Calculated properties

## Sn2GeSi (Ama2), neutral Ge interstitial, 32-atom cell, from the pure elements
r2SCAN+SOC results
remark: doubtful: it includes the strain energy of another functional's geometry
formation energy E<sub>f</sub>: 2.1 eV